Simulation summary

TaPd (space group P4/nmm, no. 129) (-3% biaxial strain in the (001) plane) was studied in EAM (force field) (remark: doubtful: it relaxed to a cell whose proportions differ from the given one's by over 8%), where its E_strain equals 7.433 meV atom⁻¹ and its mean in-plane stress (negative in compression) equals -2.123 GPa.
Within PET-OMAD-S (machine-learned potential), Rb4HCl2Br (space group P2/m, no. 10) (+0.5% uniaxial strain along [100]) is found to have an E_strain of 0.036 meV atom⁻¹ and a uniaxial stress (tension positive) of 0.068 GPa.
Within r2SCAN, CsZn2BO3Cl2 (space group R32, no. 155) (-1% biaxial strain in the (0001) plane) is found to have an E_strain of 1.400 meV atom⁻¹ and a mean in-plane stress (negative in compression) of -0.963 GPa.
Within PBEsol, ordered Cu2ZnSiSe2.5S1.5 (space group P1, no. 1) (+2.25% shear strain between [001] and [100]) is found to have an E_strain of 0.855 meV atom⁻¹ and a shear stress σ_s of 0.625 GPa.
InGa2N3 (space group Imm2, no. 44) (+1% biaxial strain in the (100) plane) was studied in GAM, where its E_strain equals 2.373 meV atom⁻¹ and its mean in-plane stress (negative in compression) equals 3.004 GPa.
Within r2SCAN+D3(BJ)-ATM, brookite (TiO2) (-1.6% uniaxial strain along [001]) is found to have an E_strain of 1.928 meV atom⁻¹ and a uniaxial stress (tension positive) of -3.612 GPa.
Within SevenNet-0 (machine-learned potential), CaIn2PbBr6 (space group R3) (+3% uniaxial strain along [0001], other dimensions held) is found to have an E_strain of 1.440 meV atom⁻¹ and a uniaxial stress (tension positive) of 0.391 GPa.
Within MEAM (force field), cubic NbC (+5.4% shear strain between [110] and [001]) is found to have an E_strain of 18.41 meV atom⁻¹ and a shear stress σ_s of 9.080 GPa.
Within PBEsol, kesterite Cu2ZnGeTe4 (+1% biaxial strain in the (110) plane, other dimensions held) is found to have an E_strain of 2.104 meV atom⁻¹ and a mean in-plane stress (negative in compression) of 1.245 GPa.
rhombohedral BaBiO3 (space group R-3) (+1.6% uniaxial strain along [0001], other dimensions held) was studied in PET-OMat-S (machine-learned potential), where its E_strain equals 2.135 meV atom⁻¹ and its uniaxial stress (tension positive) equals 2.424 GPa.
CsLiSnBr4Cl2 (space group C2) (-1% biaxial strain in the (001) plane) was studied in r2SCAN, where its E_strain equals 0.540 meV atom⁻¹ and its mean in-plane stress (negative in compression) equals -0.244 GPa.
Ruddlesden–Popper Sr3Ti2O7 (+1.6% biaxial strain in the (001) plane, other dimensions held) was studied in LDA, where its E_strain equals 7.133 meV atom⁻¹ and its mean in-plane stress (negative in compression) equals 5.905 GPa.
Within vdW-DF3-opt2, orthorhombic CsPbBr3 (space group Pnma, no. 62) (+0.8% uniaxial strain along [001]) is found to have an E_strain of 0.149 meV atom⁻¹ and a uniaxial stress (tension positive) of 0.166 GPa.
cinnabar HgTe (+1% biaxial strain in the (11-20) plane) was studied in PET-OMAD-S (machine-learned potential), where its E_strain equals 0.892 meV atom⁻¹ and its mean in-plane stress (negative in compression) equals 0.498 GPa.
ZnSe (space group R3m) (+2% biaxial strain in the (0001) plane, other dimensions held) was studied in PET-OMat-S (machine-learned potential), where its E_strain equals 7.660 meV atom⁻¹ and its mean in-plane stress (negative in compression) equals 2.481 GPa.
SnSi2 (space group I4_1/amd, no. 141) (-2.25% biaxial strain in the (001) plane) was studied in PBEsol, where its E_strain equals 9.788 meV atom⁻¹ and its mean in-plane stress (negative in compression) equals -2.941 GPa.